Calculated properties

Compound	Space group	Case	Functional	Remark	Result
rock-salt ZrN	Fm-3m	Li substituting for Zr, 6.25% Li	r2SCAN meta-GGA	-	lattice constant a 4.571 Å; mean distance from the doped site to its 6 nearest neighbours 2.297 Å; change in volume per atom -0.972 %
Fe2P-type Pt₂Ge	-	Mg dopant on a Ge site (site 1 of 2), 11.1% Mg	GGA-PBEsol	-	lattice constant a 6.822 Å; lattice constant c 3.414 Å; mean distance from the doped site to its 9 nearest neighbours 2.637 Å; change in volume per atom 0.534 %
Pd₂Ta	Immm	Bi dopant on a Ta site, 1 in 9	r2SCAN meta-GGA	-	lattice constant a 2.965 Å; lattice constant b 3.781 Å; lattice constant c 8.485 Å; mean distance from the doped site to its 12 nearest neighbours 2.875 Å; change in volume per atom 2.039 %
Nb₂Ti₂CN₃	P4mm	P dopant on a N site (site 3 of 3), 1 in 12	r2SCAN meta-GGA	-	lattice constant a 3.122 Å; lattice constant c 8.782 Å; mean distance from the doped site to its 6 nearest neighbours 2.371 Å; change in volume per atom 3.919 %
Sc₆As₅Te	C2/m	Ga dopant on a Sc site (site 2 of 2), 1 in 18	r2SCAN meta-GGA	-	lattice constant a 6.811 Å; lattice constant b 11.78 Å; lattice constant c 6.799 Å; mean distance from the doped site to its 6 nearest neighbours 2.799 Å; change in volume per atom 0.580 %
Ga₂ZnTi₅	C2/m	Al dopant on a Zn site, 1 in 4	r2SCAN meta-GGA	-	lattice constant a 5.662 Å; lattice constant b 5.662 Å; lattice constant c 8.407 Å; mean distance from the doped site to its 12 nearest neighbours 2.842 Å; change in volume per atom 0.420 %
A-site-ordered perovskite Cu₃Fe₄LuO₁₂	-	Hg dopant on a Cu site, 1 in 6	r2SCAN meta-GGA	doubtful	lattice constant a 7.326 Å; mean distance from the doped site to its 4 nearest neighbours 2.183 Å; change in volume per atom 2.499 %
GaInO₃	Cmc2₁	-	r²SCAN+D3(BJ)	-	lattice constant a 3.274 Å; lattice constant b 14.65 Å; lattice constant c 5.146 Å; density 6.259 g/cm³; mean distance to the nearest neighbour 1.917 Å; mean distance from Ga to its 4 nearest neighbours 1.876 Å